DFT results

r2SCAN meta-GGA predicts that GaZr2NbO8 [I-42m] has an elastic shear modulus of 56 GPa and a Young's modulus E of 155 GPa.
r2SCAN+rVV10 predicts that Sc2Zr8Ir9AuSb10 [Cm] has a net magnetization of 0.00 μB per atom.
r2SCAN meta-GGA predicts that ZrZn [Pm-3m] has a density of 7.09 g/cm3, an E_compound − E_competing phases of -29 meV/atom, a cohesive energy per atom of 3.90 eV per atom and an electronic density of states at the Fermi level N(EF) of 0.16 per eV per atom.
r2SCAN meta-GGA gives Sr3PbO4 [R3m] a volume of 17.5 Å^3/atom.
r2SCAN0 predicts that CsPr2LuI2O12 [P-3] has a density of 5.87 g/cm3 and an E_compound − E_competing phases of 30 meV/atom.
r2SCAN meta-GGA predicts that ZrSnO4 [P2/c] has a density of 6.21 g/cm3, an E_compound − E_competing phases of 40 meV/atom and a cohesive energy per atom of 6.15 eV per atom.
r2SCAN meta-GGA predicts that KNa2Pb3Mg3In3Se12 [Imma] has a density of 5.77 g/cm3, an E_compound − E_competing phases of 66 meV/atom and a cohesive energy per atom of 3.25 eV per atom.
r2SCAN meta-GGA predicts that Nb6C5H [C2/m] has a density of 7.64 g/cm3, an E_compound − E_competing phases of 8 meV/atom, a cohesive energy per atom of 7.23 eV per atom and an electronic density of states at the Fermi level N(EF) of 0.35 per eV per atom.
r2SCAN+rVV10 gives Pd2Se3 [Pmmn] a density of 6.30 g/cm3, an E_compound − E_competing phases of 35 meV/atom and a cohesive energy per atom of 3.69 eV per atom.
optB86b-vdW gives ordered Ta0.5Nb0.5S2 [R3m] a formation energy from the elements of -1.13 eV per atom.
r2SCAN+rVV10 predicts that GaIrSe3 [Pnma] has an E_compound − E_competing phases of 24 meV/atom.
r2SCAN meta-GGA predicts that the (100) surface of Cs4MgBi2 [I4/mcm] has a work function of 1.60 eV.
r2SCAN+rVV10 predicts that ScBr3 [P63/mcm] has a net magnetization of 0.00 μB per atom.
r2SCAN meta-GGA predicts that sodium orthoborate [P6_3/m] has a formation energy from the elements of -2.11 eV per atom.
HSE06, on the structure from r2SCAN gives ZnCo3Te4 [P-43m] an ion-clamped dielectric constant from the HSE06 hybrid functional of 7.83.
r2SCAN meta-GGA gives calcium niobium oxynitride [Pmc2_1] an ε∞ of 6.31, a frequency of the softest optical mode at the Brillouin-zone center of 104 cm-1 and a highest zone-centre phonon wavenumber with the longitudinal-optical (LO) correction of 978 cm-1.